First-principles data

- amorphous Ga-Zn oxide (Ga:Zn = 5:1), Ga atom (neighbours O at 1.86, 1.90 and 1.91 Å; H at 1.54 Å; nearest metal Zn at 3.09 Å; 1.54 Å from the defect) at interstitial H (charge -1; as H on metal; nearest metals Ga at 1.5 Å, Ga at 2.7 Å, Ga at 2.8 Å, Ga at 3.2 Å and Zn at 3.4 Å): DFT (r2SCAN) (remark: such values missed their lab check; a learned potential made the glass; usually not the lowest form at this charge) ⁷¹Ga quadrupole coupling constant (C_Q) -27.9 MHz, electric-field-gradient (EFG) asymmetry η 0.47
- amorphous gallium zinc oxide with an atomic Ga:Zn ratio of 1:1, Ga atom (bonded to 5 O; to 4 O without the defect; 3.88 Å from the defect) at interstitial H (charge -1; as H on metal; nearest metals Ga at 1.5 Å, Zn at 2.1 Å, Ga at 2.7 Å, Zn at 2.9 Å and Ga at 3.1 Å): HSE06 on r²SCAN geometries (remark: such values missed their lab check; a learned potential made the glass; usually not the lowest form at this charge; includes a lasting rearrangement of the glass) ⁷¹Ga quadrupole coupling constant (C_Q) -12.2 MHz
- amorphous In-Ga oxide (In:Ga = 1:2), Ga atom (bonded to 4 O at 1.80 to 1.93 Å), defect-free, quenched sample 8: LAK on r²SCAN geometries (remark: such values missed their lab check; a learned potential made the glass) ⁷¹Ga quadrupole coupling constant (C_Q) 22.7 MHz
- amorphous gallium zinc oxide with an atomic Ga:Zn ratio of 2:1, Ga atom (bonded to 4 O at 1.78 to 1.92 Å), defect-free, quenched sample 4: r²SCAN with semicore states (remark: such values missed their lab check; a learned potential made the glass) ⁷¹Ga quadrupole coupling constant (C_Q) 19.2 MHz
- amorphous indium gallium oxide with an atomic In:Ga ratio of 2:1, Ga atom (bonded to 4 O; 3.40 Å from the defect) at interstitial H (charge -1; as H on metal; nearest metals In at 1.7 Å, In at 2.7 Å, In at 2.9 Å, In at 3.3 Å and In at 3.4 Å): DFT (r2SCAN) (remark: such values missed their lab check; a learned potential made the glass; usually not the lowest form at this charge; includes a lasting rearrangement of the glass) ⁷¹Ga quadrupole coupling constant (C_Q) 15.8 MHz, electric-field-gradient (EFG) asymmetry η 0.50
- amorphous InGaZnO_x (In/Ga/Zn molar ratio 1/4/1), Ga atom (bonded to 4 O; 3.91 Å from the defect) at interstitial H (charge -1; as H on metal; nearest metals Ga at 1.7 Å, Zn at 1.8 Å, Ga at 2.8 Å, Ga at 3.0 Å and Ga at 3.1 Å): DFT (r2SCAN) (remark: such values missed their lab check; a learned potential made the glass; usually not the lowest form at this charge; the sign means little, as η is near 1) ⁷¹Ga quadrupole coupling constant (C_Q) -8.9 MHz, electric-field-gradient (EFG) asymmetry η 0.90
- amorphous indium gallium oxide with an atomic In:Ga ratio of 1:5, Ga atom (bonded to 4 O at 1.85 to 1.91 Å), defect-free, quenched sample 5: LAK on r²SCAN geometries (remark: such values missed their lab check; a learned potential made the glass) ⁷¹Ga quadrupole coupling constant (C_Q) 19.6 MHz
- amorphous Ga2O3, Ga atom (bonded to 5 O; 3.71 Å from the defect) at an O vacancy holding one H (charge -1; as H on metal; the missing O was bonded to 3 Ga; nearest metals Ga at 1.7 Å, Ga at 1.7 Å, Ga at 2.0 Å, Ga at 3.3 Å and Ga at 3.3 Å): LAK on r²SCAN geometries (remark: such values missed their lab check; a learned potential made the glass; metals trap two of the electrons) ⁷¹Ga quadrupole coupling constant (C_Q) 19.8 MHz
- amorphous InGaZnO_x (In/Ga/Zn molar ratio 1/3/2), Ga atom (bonded to 4 O; 2.99 Å from the defect) at interstitial H (charge -1; as a hydroxyl; nearest metals Ga at 2.4 Å, Zn at 2.5 Å, In at 2.6 Å, Zn at 2.8 Å and Zn at 2.8 Å): LAK on r²SCAN geometries (remark: such values missed their lab check; a learned potential made the glass; metals trap two of the electrons, and in HSE06 such forms are almost never as stable as charge +1) ⁷¹Ga quadrupole coupling constant (C_Q) 18.4 MHz
- amorphous In-Ga-Zn oxide (In:Ga:Zn = 3:2:1), Ga atom (bonded to 4 O; 2.48 Å from the defect) at interstitial H (charge -1; as a hydroxyl; nearest metals Ga at 2.5 Å, Ga at 2.6 Å, Ga at 2.6 Å, In at 2.8 Å and In at 2.8 Å): DFT (r2SCAN) (remark: such values missed their lab check; a learned potential made the glass; it may ionize in a larger cell; metals trap two of the electrons, and in HSE06 such forms are almost never as stable as charge +1; includes a lasting rearrangement of the glass; the sign means little, as η is near 1) ⁷¹Ga quadrupole coupling constant (C_Q) -7.7 MHz, electric-field-gradient (EFG) asymmetry η 0.94
- amorphous gallium zinc oxide with an atomic Ga:Zn ratio of 1:2, Ga atom (bonded to 5 O and 1 H; to 5 O without the defect; 1.72 Å from the defect) at interstitial H (charge -1; as H on metal; nearest metals Zn at 1.7 Å, Ga at 1.7 Å, Zn at 2.7 Å, Zn at 3.0 Å and Zn at 3.1 Å): HSE06 on r²SCAN geometries (remark: such values missed their lab check; a learned potential made the glass; usually not the lowest form at this charge) ⁷¹Ga quadrupole coupling constant (C_Q) 16.2 MHz
- amorphous InGaZnO4 of low density (5.24 g/cm³), Ga atom (bonded to 4 O; 2.89 Å from the defect) at interstitial H (charge +1; as a hydroxyl; nearest metals Zn at 2.4 Å, Zn at 2.4 Å, Zn at 2.7 Å, In at 2.8 Å and Ga at 2.9 Å): LAK on r²SCAN geometries (remark: such values missed their lab check; a learned potential made the glass; includes a lasting rearrangement of the glass) ⁷¹Ga quadrupole coupling constant (C_Q) 17.5 MHz
- amorphous InGaZnO_x (In/Ga/Zn molar ratio 1/2/1), Ga atom (bonded to 5 O at 1.87 to 2.05 Å), defect-free, quenched sample 7: r²SCAN with semicore states (remark: such values missed their lab check; a learned potential made the glass) ⁷¹Ga quadrupole coupling constant (C_Q) 9.7 MHz